{"formula": "Zr₂CoSi(010)", "sg": "Pmc2₁", "case": "10.6 Å film", "xc": "r²SCAN+rVV10", "N(E) within ~0.2 eV of EF [states/eV per atom]": 0.975}
{"formula": "Y₃ZnGa₃Ge₂(10-10)", "sg": "P-62m", "case": "6.1 Å film", "xc": "r²SCAN", "N(E) within ~0.2 eV of EF [states/eV per atom]": 0.286}
{"formula": "BaScIrO₆(11-20)", "sg": "P312", "case": "8.0 Å film", "xc": "r²SCAN", "N(E) within ~0.2 eV of EF [states/eV per atom]": 0.372, "electron spin polarization in an energy window around EF [%]": 74.27, "maximum site-projected spin moment [μB]": 1.109}
{"formula": "V₂W₅(001)", "sg": "C2/m", "case": "20.6 Å film", "xc": "HSE06", "N(E) within ~0.2 eV of EF [states/eV per atom]": 0.460}
{"formula": "BaMgAu", "sg": "P4/nmm", "xc": "r²SCAN+SOC", "N(E) within ~0.2 eV of EF [states/eV per atom]": 0.709}
{"formula": "PdCu₂(001)", "sg": "I4/mmm", "case": "4.5 Å film", "xc": "r²SCAN", "N(E) within ~0.2 eV of EF [states/eV per atom]": 0.387}
{"formula": "Sc₂Ti₂Sn₂O(100)", "sg": "I4/mmm", "case": "10.3 Å film", "xc": "HISS", "N(E) within ~0.2 eV of EF [states/eV per atom]": 0.596}
{"formula": "CaFe₂SiP", "case": "(100) slab, about 8 Å thick, with Y for the outermost Ca", "xc": "r²SCAN", "remark": "doubtful: this method may have relaxed the cell to another structure than the given one", "N(E) within ~0.2 eV of EF [states/eV per atom]": 0.485, "electron spin polarization in an energy window around EF [%]": -30.45, "maximum site-projected spin moment [μB]": 2.651}